Computed values

transition-state theory on ωB97M-V//r²SCAN+rVV10 predicts that the reaction O-[C3H9Si]* + ZnEt2 → O-ZnEt* + [C3H9Si]Et (ZnEt2 = diethylzinc) at a full inhibitor layer of (dimethylamino)trimethylsilane (bound by SiMe3(NMe2) + H* → SiC3H9* + C2H7N; 2.8 per nm²) on amorphous SiO<sub>2</sub> film surface with an areal OH density of 4.1/nm² (1.45 nm² periodic slab, gas held at 10 Pa) (remark: not checked against measurements; one patch of a glass that a learned potential made; the slab has a lower form; with estimated vibrations) has a lg(r<sub>net</sub> / s⁻¹) per site, competing pathways excluded, T = 150 °C of -18.4, a lg(r<sub>net</sub> / s⁻¹) per site, competing pathways excluded, T = 250 °C of -15.2 and a lg(r<sub>net</sub> / s⁻¹) per site, competing pathways excluded, T = 350 °C of -13.0.